Calculated properties

LDA run on TaVC2 [R-3m], Mo substituting for Ta, 1 in 7 finished: N(E) within ~0.4 eV of EF = 0.416 states/eV per atom
r²SCAN+rVV10 run on rhombohedral BiSbTe3 [R3m], two-dimensional (2D) nanosheet, number of layers: 1 (remark: doubtful) finished: IP = 5.23 eV